First-principles data

compound  space group  functional  average Sb-site bond length (6 nearest neighbors) [Å]
ordered Ta0.25Nb0.75As0.5Sb0.5  Cm  r2SCAN  2.804
Ni2AuAgSb4  P2/m  r2SCAN  2.772
ordered Ta0.5Nb0.5As0.5Sb0.5  Cm  r2SCAN  2.806
Ag3Cd2SbO6  C2/m  r2SCAN  2.002
InSbP2O8  C2/m  HSE06  1.956
BiSbSe3  P21/m  r2SCAN  2.902
AuSb (gold antimonide)  P21/m  PBEsol  2.885
Te2SbAsCl2  Cm  r2SCAN+D3(BJ)  2.893
AlSbSe4  P2/m  rev-vdW-DF2  2.730
CsCdSbP2  C2/m  r2SCAN  3.254